Simulation summary

Formula & Symmetry & System & Functional & Result \\
\hline
CaV$_{0.375}$Ti$_{0.625}$O$_{3}$ & Pnma, No. 62 & random solid solution & r2SCAN+U & energy of mixing 1.9 meV per atom; Ω (regular solution model) 0.041 eV per shared site; crystal density 4.12 g/cm3; relative volume deviation from Vegard's law 0.2 % \\
GaO$_{4}$V & Cmcm, No. 63 & H interstitial & r2SCAN with HSE06 band edges & no. of unpaired electrons for defect charge +1 0.00; no. of unpaired electrons for defect charge 0 1 \\
Gd$_{5}$O$_{12}$Ru$_{2}$ & C2/m, No. 12 & - & DFT-r2SCAN & volume per atom 13.6 Å^3/atom \\
BaLa2ZnS5 & I4/mcm & Zn vacancy & DD-RSH-CAM & (0/2+) transition level above the valence band 0.83 eV; (0/2+) transition level below the conduction band 1.79 eV; (2−/0) transition level above the valence band 1.12 eV; (2−/0) transition level below the conduction band 1.51 eV \\